Computed values

compound, symmetry, system, method, result
trigonal Rh₂Pd₇, P3̄1m, "(101̄0) surface plane, 16.3 Å film", optPBE-vdW, density of electronic states g(E) within roughly 0.2 eV on either side of the Fermi level 2.098 states/eV per atom
tetragonal TiNi₂Cu, P4/mmm, -, vdW-DF3-opt1, density of electronic states g(E) within roughly 0.2 eV on either side of the Fermi level 0.395 states/eV per atom; mean Fermi velocity ⟨vF⟩ 4.231 10⁵ m/s
tetragonal Rh₃Pd, P4/mmm, "(110) surface plane, 3.8 Å film", r2SCAN+SOC, density of electronic states g(E) within roughly 0.2 eV on either side of the Fermi level 2.236 states/eV per atom
monoclinic TiPd, P2₁/m, "(010) surface plane, 13.6 Å film", HSE06, density of electronic states g(E) within roughly 0.2 eV on either side of the Fermi level 0.770 states/eV per atom